Simulation summary

B11 AuTi [P4/nmm]; r2SCAN meta-GGA; crystallographic density D_x 12.08 g/cc; ΔE vs. competing phases 6 meV/atom; cohesive energy 4.52 eV/atom; total density of states (TDOS) at E_F 0.51 per eV per atom
YB [R-3m]; anisotropic Eliashberg theory in r2SCAN; anisotropic Eliashberg T_c (r2SCAN, with any spin-orbit correction) 6.0 K